DFT results

* tetragonal SnMgO2 in No. 99: PBE+D3(BJ) average electron effective mass 0.50 m₀
* trigonal SbPbBiO6 in No. 149: optB86b-vdW average electron effective mass 0.43 m₀
* tetragonal CsKAu2 in No. 123: DFT-PBE (remark: doubtful: the gap is so narrow that the bands may be inverted) average electron effective mass 0.28 m₀
* ScGa2AlO6 in R3, -2.25% biaxial strain in the (0001) plane, other dimensions held: DFT-PBE average electron effective mass 0.41 m₀
* ZrSn2S6, 2D form: r2SCAN+rVV10 average electron effective mass 0.67 m₀
* monoclinic MgZn3O4 in No. 6, [100]–[001] shear strain: +1.5%: DFT-PBE average electron effective mass 0.21 m₀
* tetragonal SrAgSeCl in No. 129: DFT-PBE average electron effective mass 0.22 m₀
* SnGe5N8 in Pm, -1.2% biaxial strain in the (001) plane: DFT-PBEsol average electron effective mass 0.23 m₀
* Cu2InAlO4 in P2/m, -2.4% biaxial strain in the (001) plane: PBEsol+U average electron effective mass 0.45 m₀
* hexagonal NaZnP in No. 186: BLYP average electron effective mass 0.08 m₀
* monoclinic Mg2CdCaSe4 in No. 8: DFT-PBEsol average electron effective mass 0.19 m₀
* orthorhombic MgCd3Se4 in No. 38, +3% axial strain in the [100] direction: DFT-r2SCAN average electron effective mass 0.13 m₀
* MgCd2HgSe4 in Pmm2, -1.5% uniaxial strain along [010]: DFT-PBE average electron effective mass 0.06 m₀
* trigonal Cd3S2Se in No. 156: DFT-PBEsol average electron effective mass 0.09 m₀
* monoclinic LaPb2TaO6 in No. 12, ε_biax = +1.5% in the (001) plane: DFT-PBEsol average electron effective mass 0.35 m₀
* tetragonal LiCuH2 in No. 122: DFT-PBE average electron effective mass 0.62 m₀
* monoclinic aluminum niobate in No. 12: DFT-PBE average electron effective mass 1.28 m₀
* SnGeC14 in P-4m2: GFN1-xTB (tight binding) average electron effective mass 0.54 m₀
* trigonal YScInN3 in No. 156, -3% axial strain in the [0001] direction: DFT-r2SCAN average electron effective mass 0.51 m₀
* cubic double perovskite Ba2CaMoO6, ε_biax = +1.5% in the (001) plane: SCAN average electron effective mass 0.93 m₀
* monoclinic SnSi4Ge5 in No. 8: DFT-PBEsol (remark: doubtful: the gap is so narrow that the bands may be inverted) average electron effective mass 0.25 m₀
* KLaZr2O6 in Fm-3m: mBJ (remark: doubtful) average electron effective mass 9.03 m₀
* beta-germanium nitride: DFT-PBEsol average electron effective mass 0.25 m₀
* trigonal Cu2AlGaO4 in No. 164: DFT-r2SCAN average electron effective mass 0.56 m₀
* trigonal In2GaP3 in No. 156, +1.5% [0001] uniaxial strain, lateral dimensions fixed: GLLB-SC average electron effective mass 0.10 m₀
* trigonal Zn6S5Se in No. 156: PBE+rVV10L average electron effective mass 0.15 m₀
* monoclinic TaVO5 in No. 11: DFT-r2SCAN average electron effective mass 2.83 m₀
* GaN (gallium nitride), ε_biax = -0.75% in the (0001) plane: PBE+D3(BJ) average electron effective mass 0.16 m₀ [lab value: unstrained GaN (P63mc): electron mass = 0.2 m_e]
* orthorhombic KCu2VSe4 in No. 40: DFT-PBEsol (remark: doubtful) average electron effective mass 2.78 m₀
* rhombohedral Li2GeTeO6 in No. 146: PBE+D3(BJ) average electron effective mass 0.53 m₀
* rhombohedral ZnSiN2 (zinc silicon nitride) in No. 166: optB88-vdW average electron effective mass 0.42 m₀
* CdBe2N2 in P-3m1, on the lattice of MgBe2N2: rSCAN average electron effective mass 0.54 m₀